First-principles data

According to DFT (r2SCAN), tetragonal W2SeO9 in P4/mmm (at 1.5 GPa) (remark: doubtful) has a D(E) averaged from about 0.4 eV below to about 0.4 eV above EF of 0.278 states/eV per atom.

At the LAK level, NaMo6Se8 in R-3 shows a D(E) averaged from about 0.4 eV below to about 0.4 eV above EF of 0.501 states/eV per atom.

At the DFT (PBEsol) level, orthorhombic InAuO in Cmme (at 15 GPa) shows a D(E) averaged from about 0.4 eV below to about 0.4 eV above EF of 0.151 states/eV per atom.

According to rev-vdW-DF2, InB3N4 in C2/m has a D(E) averaged from about 0.4 eV below to about 0.4 eV above EF of 0.145 states/eV per atom.

According to DFT-LDA, cubic Ti2C (-3% biaxial strain in the (001) plane) has a D(E) averaged from about 0.4 eV below to about 0.4 eV above EF of 0.565 states/eV per atom.

According to PBE+D3(BJ), trigonal ordered WTaS0.5Se3.5 in P3m1 has a D(E) averaged from about 0.4 eV below to about 0.4 eV above EF of 0.357 states/eV per atom.

According to DFT-LDA, hexagonal SbVSe4 in P-6m2 (spins alternating (10-10) planes) has a D(E) averaged from about 0.4 eV below to about 0.4 eV above EF of 0.689 states/eV per atom, a maximum local spin moment of 0.000 μ_B and an energy relative to the solution obtained from ferromagnetic initial spins of 32.96 meV per V atom.

According to DFT-LDA, Nb3Mo3Co7 in R3m (+2% uniaxial strain along [0001], other dimensions held) has a D(E) averaged from about 0.4 eV below to about 0.4 eV above EF of 1.221 states/eV per atom, a strain energy of 7.335 meV/atom and a stress along the uniaxial loading direction (positive for tension) of 9.617 GPa.

According to WC, hexagonal ordered Co2Si0.25Ge0.75 in P-6m2 (at 5 GPa) has a D(E) averaged from about 0.4 eV below to about 0.4 eV above EF of 1.216 states/eV per atom.

According to SCAN, orthorhombic Ni3B in Pnma (+2.4% uniaxial strain along [010], other dimensions held) has a D(E) averaged from about 0.4 eV below to about 0.4 eV above EF of 0.864 states/eV per atom.

According to BLYP, rhombohedral CoRu3Si8 in R-3m (on the lattice of CoNi3Si8) has a D(E) averaged from about 0.4 eV below to about 0.4 eV above EF of 0.479 states/eV per atom.

According to r2SCAN+D3(BJ), monoclinic TaSn2ReS8 in P2/m has a D(E) averaged from about 0.4 eV below to about 0.4 eV above EF of 0.484 states/eV per atom.